Simulation summary

a mean-field microkinetic model on rev-vdW-DF2 (worse than guessing on published processes) gives the PtCl2(CO)2–purge–SiH3CH3–purge sequence for thermal ALD of PtSi on the Si-terminated PtSi(011) substrate (lattice constants b < a < c) (doses: 10 Pa for 2 s then 100 Pa for 10 s, with 5 s purges) (remark: this model missed its lab check; growth from the precursor alone may be false; the model has no sink for the precursor's carbon, so any that stays limits growth; some by-products' volatility is assumed; saturation is unsure, as dense layers rebuild the surface; self-limited growth, with solid C favoured; the amount may depend on the film's assumed reach) a net Pt growth per cycle at 300 °C of 4.0 atoms/nm² and a net Si growth per cycle at 300 °C of 2.8 atoms/nm².
harmonic transition-state theory on rev-vdW-DF2 predicts that the reaction MoO2Cl2* + Si* → MoO2Cl* + SiCl* on Mo(111) (remark: this method missed its lab check on barriers) has a log10(kf/s⁻¹) at 200 °C, per site at unit coverages of 6.9, a log10(kf/s⁻¹) at 300 °C, per site at unit coverages of 8.2 and a log10(kf/s⁻¹) at 400 °C, per site at unit coverages of 9.2.
r2SCAN meta-GGA predicts that As substituting for Si at the Σ19 (331)[1-10] symmetric tilt grain boundary in diamond-cubic Si (substituting on the most compressed Si site, charge 0, one solute atom per 0.97 nm²) (remark: not checked against measurements; a carrier is delocalized, so it depends on the cell's size) has a segregation energy ΔE_seg from a bulk Si substitutional site (negative if bound) of -0.22 eV.
RPBE on rescaled r2SCAN geometries gives a free-standing (001) nanofilm (thickness 0.64 nm) of Al3Ti (space group I4/mmm, #139) (D022 structure, 3 atomic layers, both faces Al-terminated, 300 K, current along [110]) (remark: not checked against measurements) a ballistic electrical conductance per unit transverse length of 5.08 G₀/nm, a ballistic electrical conductance divided by cross-section area of 0.605 ×10¹⁵ S/m², a (G_bal/A)/(G_bal/A)_bulk of 1.26 and a fraction of bulk conductivity at the same constant scattering time of 1.05.
rev-vdW-DF2 predicts that the reaction Rh(CH2CHCH2)(CO)2* + O* → Rh(CH2CHCH)(CO)2* + OH* on the Rh(111) surface has a breaking C-H bond distance at the TS of 1.39 Å, a forming H-O bond distance at the TS of 1.24 Å, an abs(ν_imag) at the TS, rigid slab of 1439 cm⁻¹, a q_ads(TS), net Bader charge of -0.97 e and a change in forward activation energy on including zero-point energy of -0.21 eV.
r2SCAN+rVV10 predicts that a wurtzite AlN(0001) film sandwiched between two Ni(111) electrodes under short-circuit boundary conditions (8 cation monolayers numbered in the direction of the polarization, single-domain state, abrupt contacts to face-centred cubic Ni strained onto the film) (remark: not checked against measurements) has a polar cation–anion offset (out of plane, cation plane no. 7) of 0.59 Å and a polar cation–anion offset (out of plane, cation plane no. 8) of 0.63 Å.
optB88-vdW//rev-vdW-DF2 gives the reaction Sc(CH3C(O)CHC(CH2)O)(acac)2* → Sc(acac)2* + CH3C(O)CHC(CH2)O* on Al/Sc-terminated Al3Sc(111) (acac: acetylacetonate) (remark: this method puts whole depositions too far uphill) a ΔrE for separately adsorbed species of 0.13 eV.
a mean-field microkinetic model on rev-vdW-DF2 (worse than guessing on published processes) predicts that Ru-on-Ru(0001) thermal ALD (precursor: Ru(ethylbenzene)(1,3-butadiene), reactant: H2) (doses: 10 Pa for 2 s then 100 Pa for 10 s, with 5 s purges, PhEt: ethylbenzene) (remark: this model missed its lab check; the precursor already loosens a ligand as it lands; the model has no sink for the precursor's carbon, so any that stays limits growth; no growth of Ru, with solid C favoured; that may be false, as this functional puts deposition too far uphill) has a net Ru growth per cycle at 200 °C of 0.00 atoms/nm².
HSE06-D3(BJ)//r2SCAN+rVV10 predicts that the reaction O-H* + HfCp(OMe)3 → O-Hf(C5H5)(OMe)2* + MeOH (HfCp(OMe)3 = (cyclopentadienyl)trimethoxohafnium) at a full inhibitor layer of bis(dimethylamino)dimethylsilane (bound by SiMe2(NMe2)2 + H* → SiC4H12N* + C2H7N; 1.7 per nm²) on amorphous HfO2 with 6.7 OH/nm² (1.19 nm² periodic slab model) (remark: not checked against measurements; includes a rearrangement of the surface; one patch of a glass that a learned potential made) has a ΔE, separated reactants → adsorbed products of -0.99 eV and a net reaction energy with reactants and products at infinite separation of -0.36 eV.
r2SCAN ΔSCF on r2SCAN+rVV10 geometries gives a C atom (in C6H19HfN4; bonded to 3 H and N; one of 2 alike) of the adsorbed product of the step N-Hf(NEtMe)3* + N2H4 → N-Hf(NEtMe)2(NHNH2)* + HNEtMe (earlier: Hf(NEtMe)4 binds at N-H and loses NEtMe as HNEtMe) on β-Si3N4(0001) with 6.0 NH2 and 6.0 NH per nm² (coverage 0.67 per nm²) (remark: its lab check passed, but had no case like this; the product may have lower forms) a C 1s BE (vs. E_vac of the adsorbate-free surface, one-point calibration to experiment) of 289.37 eV.
LAK on r2SCAN geometries predicts that an O atom (bonded to 1 In, 1 Ga and 1 Zn; 3.02 Å from the defect) at interstitial H (charge +1; as a hydroxyl; nearest metals In at 2.6 Å, In at 2.7 Å, Ga at 3.0 Å, Ga at 3.1 Å and Zn at 3.1 Å) in low-density non-crystalline InGaZnO4 (mass density 5.24 g/cm³) (remark: such values missed their lab check; a learned potential made the glass) has a ¹⁷O quadrupole coupling C_Q (eQV_zz/h) of 4.89 MHz.
PBEsol ΔSCF on r2SCAN+rVV10 geometries gives a C atom (in C10H24N3W; bonded to 3 H and C; one of 6 alike) of the adsorbed product of the step O-H* + W(NtBu)2(NMe2)2 → O-W(NtBu)2(NMe2)* + HNMe2 on (101) face of alpha-cristobalite SiO2 carrying 4.9 hydroxyls per square nanometre as single silanols (surface coverage 0.61 nm⁻²) (remark: not checked against measurements; the product may have lower forms) a core-level C 1s binding-energy shift (relative to C bonded to 3 H and C in gaseous W(NtBu)2(NMe2)2) of -0.05 eV.